First-principles data

RhPd2Be3(001) surface (space group P4/mmm) / r2SCAN / γ_surf 1.92 J m-2
KBa4O5(010) surface (space group Immm) / r²SCAN+rVV10 / γ_surf 0.53 J m-2
alpha-zirconium(IV) sulfate / r²SCAN+rVV10 / G 40 GPa / elastic modulus (E) 105 GPa
Sb2SiTe4 (space group R-3m) / HSE06+D3 / total magnetic moment per atom 0.00 μB per atom
La2Ni5Cu12 (space group R-3m) / r2SCAN / mass density 8.59 g/cm3 / decomposition energy ΔEd (compound minus competing phases) 27 meV/atom / atomisation energy per atom 4.21 eV atom⁻¹ / electronic DOS g(EF) 0.44 per eV per atom
MgZnSe2 (space group Pmn21) / HSE06 / calculated Eg (direct) 2.98 eV
CaO3 (space group Aea2) / r2SCAN / mass density 3.03 g/cm3 / decomposition energy ΔEd (compound minus competing phases) 89 meV/atom / atomisation energy per atom 4.19 eV atom⁻¹
chalcopyrite zinc silicon arsenide / r²SCANh (remark: without LO-TO splitting) / highest Γ-point phonon frequency 404 1/cm